First-principles data

Mg4MnSTe4 (#82), (100) surface, 9.8-Å-thick slab
functional: DFT-r2SCAN
VBM depth below vacuum: 5.38 eV

ordered MoSe1.6Te0.4, nanosheet
functional: DFT-HSE06
VBM depth below vacuum: 5.52 eV

KTlAu2Te2 (#164), (11-20) surface, 9.3-Å-thick slab
functional: MS0
VBM depth below vacuum: 4.56 eV

HgVO3 (#2), nanosheet, layer number N = 1
functional: DFT (LDA)
VBM depth below vacuum: 8.13 eV

Al2GeTe (#122), (110) surface, 14.8-Å-thick slab
functional: SCAN
VBM depth below vacuum: 5.00 eV

ordered GaP0.6As0.4 (#5), (100) surface, 17.5-Å-thick slab
functional: DFT-r2SCAN
VBM depth below vacuum: 4.96 eV

LaAuO (#129), (101) surface, 14.1-Å-thick slab
functional: AM05
VBM depth below vacuum: 3.83 eV

LiZnCl3, point defect V_Cl[0] (2-fold site) in a sheet, supercell of 40 atoms
functional: SCAN+rVV10
remark: doubtful
VBM depth below vacuum: 6.23 eV

B4NP2As (Cm), (010) surface, 6.1 Å film
functional: TM
VBM depth below vacuum: 5.66 eV

monoclinic aluminum niobate, (001) surface, 18.5-Å-thick slab
functional: DFT-r2SCAN
VBM depth below vacuum: 7.16 eV

stannite Cu2HgSiTe4 (I-42m), (100) surface, 15.2 Å film
functional: HSE12
VBM depth below vacuum: 5.10 eV

SnSe2 (tin diselenide) (#166), nanosheet, 2 layers thick
functional: DFT-r2SCAN
VBM depth below vacuum: 6.33 eV